Calculated properties

[TASK] substitutional nitrogen (N_O) near the interface in an amorphous HfO₂-on-In₂O₃ stack, both layers amorphous, d_int = 2.3 Å (in a-In₂O₃, from interface #1) (remark: one site in one model; one charge is only metastable; the glass itself may hold the carrier; includes a wider rearrangement of the stack; its depth differs with its charge; the same calculation in HSE06 missed its lab check): thermodynamic transition level ε(+6/+5) relative to the valence band maximum of amorphous In₂O₃ = -0.51 eV